transition state of the gas-phase ligand exchange SiH2I2 + Al(N(CH3)2)3 → SiH2IN(CH3)2 + Al(N(CH3)2)2I, singlet path by ωB97X-D3(BJ) => Si-I distance (breaking bond) 2.44 Å, Si-I Mayer bond order (breaking bond) 1.05, Al-N distance (breaking bond) 1.82 Å, Al-N Mayer bond order (breaking bond) 0.97, Si-N distance (forming bond) 3.01 Å, Si-N Mayer bond order (forming bond) 0.07